Computed values

F-43m InP containing 6.1×10²⁰ cm⁻³ of Ca_In defects (3.12% of In sites), periodic array of neutral dopants, at the undoped r2SCAN+rVV10 lattice, no spin-orbit coupling; LAK on r2SCAN geometries (remark: not checked against measurements); Fermi-surface band velocity as a fraction of the undoped band's, corrected for folding by the dopant superlattice 0.82; spectral weight of the unfolded band at the Fermi surface 85 %; proportion of the band's wavefunction weight on Ca sites at E = EF 2.3 %; band weight on replaced host atom (undoped, at FS) 0.8 %
reaction 1/2 [ScCl3]2(g) + 4 SiH4(g) → ScSi(s) + 3 SiH3Cl(g) + 7/2 H2(g); optB88-vdW//rev-vdW-DF2 (remark: this method missed its lab check, putting depositions too far uphill); electronic energy change of the reaction, ΔE 1.37 eV; Gibbs free energy change at 200 °C for gaseous reactants and products each at 1 bar 0.28 eV; Gibbs free energy change at 300 °C for gaseous reactants and products each at 1 bar 0.07 eV; Gibbs free energy change at 400 °C for gaseous reactants and products each at 1 bar -0.15 eV
monoclinic HfO2 [P21/c], S on O's site next to Zr on Hf's site, charge -1, spin 1/2, on the O site with 3 Hf at a mean 2.08 Å, about C1 symmetry, nucleus: Hf with 7 O at 2.05 to 2.27 Å, 3.16 Å from the atom with the most spin; HSE; spin density integrated over the atom's Voronoi cell 0.102 electrons; p-orbital spin population in the atom's PAW sphere 0.002 electrons; atomic d spin population ρd (PAW sphere) 0.085 electrons
cubic diamond (Fd-3m) with 0.781% substitution of C by As (dopant density 1.4×10²¹ cm⁻³), periodic array of neutral dopants, at the undoped r2SCAN lattice, no spin-orbit coupling; r²SCAN (remark: not checked against measurements); EF − EC (undoped host with the same number of electrons in jellium) 0.272 eV
cleavage of SiH2(SiH3)-H at the Si-H bond by HF in the presence of H3O⁺ in aqueous solution, as a model of silicon, 3 further explicit waters, etchant at 1 mol/L, its parts already together, direct path with no adduct; PBE0-D3(BJ)/SMD//B3LYP-D4 (remark: this method missed its lab check); free energy of activation ΔG_act (25 °C, max. rise from reactants or any prior minimum) 95.5 kJ/mol; log10 of the pseudo-first-order Eyring rate constant per bond in s⁻¹ at 25 °C and 1 mol/L preassociated etchant -3.9
cubic Sc2O3 [Ia-3], pair made of N incorporated on the O sublattice and Al incorporated on the Sc sublattice (NO–AlSc), charge 0, C1 symmetry, atom: the defect's N, with 1 Al, 3 Sc and 2 O as neighbours; RPBE at r2SCAN's lattice; largest wavenumber from the one-atom partial Hessian (rest of the lattice frozen) 564 cm⁻¹
dangling bond of Si3≡Si• type near the Si(001)/HfSiO4 interface, 0.6 Å into the Si from interface 1, the upper (001) face of Si against HfSiO4, total charge 0, reaction: Si-H + H2O → Si-OH + H2; r²SCAN (remark: one path at one site in one model; only H's modes are counted; not checked against measurements); zero-point energy correction to the forward activation energy, with hydrogen -0.143 eV; zero-point energy contribution to the forward reaction barrier for deuterium -0.101 eV; ΔZPE of the reverse barrier with hydrogen 0.010 eV; change in reverse barrier height due to zero-point energy, D case 0.007 eV; zero-point vibrational energy (ZPVE) correction to the energy of reaction, with H -0.154 eV; ZPE correction to the reaction energy (D) -0.109 eV
tetragonal (P42/nmc) Hf0.5Zr0.5O2 co-doped with 6.25 at.% Mg and 12.5 at.% Ta (cation basis), stress-free, one quasi-random Hf13Zr13Ta4Mg2O64 cell; GGA-PBEsol (remark: the same calculation in r2SCAN+rVV10 missed its lab check; the tetragonal cell is distorted, and is tetragonal only on average); E − E_Pca2_1 37.4 meV per formula unit